ErPdZn in P-62m; r2SCAN meta-GGA; elastic stiffness C11: 139 GPa; elastic stiffness C12: 81.3 GPa; elastic stiffness C13: 89.4 GPa; elastic stiffness C33: 115 GPa; elastic stiffness C44: 30.1 GPa
Heusler Co₂TiSn; r2SCAN meta-GGA; interband ε2 at 0.5 eV: 8.9; interband ε2 at 0.75 eV: 7.6; interband ε2 at 1 eV: 7.2; interband ε2 at 1.25 eV: 11; interband ε2 at 1.5 eV: 11; interband ε2 at 2 eV: 25
tetragonal K₄PdO₄ in I4/m; r2SCAN meta-GGA; real permittivity ε′ at 633 nm: 5.5; imaginary relative permittivity (2nk) at 633 nm: 4.5
monoclinic Ta₂IrS₆ in C2/m; r2SCAN+rVV10; unscreened Drude plasma frequency ħω_p: 2.29 eV; lowest bare plasma energy over all polarisations: 0.30 eV; ħω of the lowest plasmon: 21.73 eV; interband absorption onset energy: 0.33 eV; absorptance averaged over the solar spectrum in the opaque limit: 67 %; VLT (10 nm film): 55 %
rhombohedral TaV₂Mo₂ in R3̄m; r2SCAN meta-GGA; unscreened Drude plasma frequency ħω_p: 5.16 eV; lowest bare plasma energy over all polarisations: 5.06 eV; ħω of the lowest plasmon: 11.03 eV; negative of the ratio of the real to the imaginary part of the permittivity at 633 nm: 0.07; absorptance averaged over the solar spectrum in the opaque limit: 34 %; VLT (10 nm film): 15 %
monoclinic FrMnHP₃O₁₀ in C2; r2SCAN+U shifted to the HSE06 gap; n(589 nm) nearly ⊥ ab: 1.57; refractive index n along [010] at λ = 589 nm: 1.67; real part of the refractive index at 589 nm with the electric field 6° off the a axis: 1.69
Ba7Pt5 in C2/m; r2SCAN meta-GGA; mean Bader basin volume V_Bader of Ba: 31.0 Å^3; mean Bader basin volume V_Bader of Pt: 41.8 Å^3
rhombohedral Y₂MgCoO₆ in R3̄; r2SCAN+U; energy offset ΔE to the next same-spin valence band: 0.30 eV
K3CeNp3S8 in R-3m; r2SCAN+rVV10; average K Bader charge: 0.82 e; average Ce Bader charge: 1.90 e; average Np Bader charge: 1.93 e; average S Bader charge: -1.27 e
monoclinic Ba₃In₄Ge₂ in C2/m; r2SCAN meta-GGA; number of 4s electrons per germanium atom in filled states: 1.4; occupied Ge 4s band centre relative to EF: -8.44 eV; number of 4p electrons per germanium atom in filled states: 3.3; occupied Ge 4p band centre relative to EF: -2.25 eV
KGaTi2O6 in C2/c; r2SCAN meta-GGA; average K Bader charge: 0.87 e; average Ga Bader charge: 1.97 e; average Ti Bader charge: 2.29 e; average O Bader charge: -1.24 e
tetragonal La₂AgZn₄Ga₃ in P4̄m2; r2SCAN meta-GGA; B0: 80 GPa